Computed values

With DFT-LDA, we obtain for Ge3Ga2Si31 [Cm, monoclinic] (closely spaced dopants) (remark: doubtful: it includes the strain energy of another functional's geometry) an interaction energy of the pair (negative for attraction) of 0.033 eV.